Simulation summary

Task: estimate the LC-ωPBE-D3(BJ)/SMD//B3LYP-D4 result for Si–N bond scission by NH₄⁺/HF₂⁻ in water for the SiF₃-NHSiH₃ cluster model of silicon nitride (3 further explicit waters, etchant at 1 mol/L, its parts already together, associative path) (remark: this method missed its lab check; the change with temperature is unreliable; rough, as its top isn't a saddle; ωB97M-V's Si-N barriers are far below those from measured etch rates).
Answer: log10 of the Eyring rate per bond in s⁻¹ (80 °C, 1 mol/L of preassociated etchant) 7.4

Q: What does PBE0-D3(BJ)/SMD//B3LYP-D4 give for the aqueous oxidation of the Ge-Ge bond of Ge(GeH3)(OH)2-GeH3 (a cluster model of germanium) by peracetic acid with HF (3 further explicit waters, etchant at 1 mol/L, its parts already together, multistep oxidation) (remark: this method missed its lab check; the change with temperature is unreliable; B3LYP-D4 and ωB97M-V disagree, so the saddle may be misplaced; ωB97M-V's barriers for Ge and SiGe are far above those from measured etch rates)?
A: The log10 of the Eyring rate per bond in s⁻¹ (80 °C, 1 mol/L of preassociated etchant) is 0.3.